Q: What does r2SCAN give for Al2 Ca1 S4 (I-4)?
A: The formation energy is -1.60 eV/atom.